Calculated properties

## CsNa₂TaSe₄ (I-42m)
AK13 results
mean electronic relative permittivity: 3.461
long-wavelength refractive index (mean over directions): 1.860
birefringence (extraordinary less ordinary index): 0.028